Cs₂CuSb [No. 63], temperature: 300, doping: 20
functional: a relaxation time of 10 fs in r²SCAN with spin-orbit coupling
(S²σ)_max for electron doping (CRTA, τ = 10 fs, T = 300 K): 24.1 μW/(cm K²)
p-type PF_max (300 K, τ = 10 fs): 9.5 μW/(cm K²)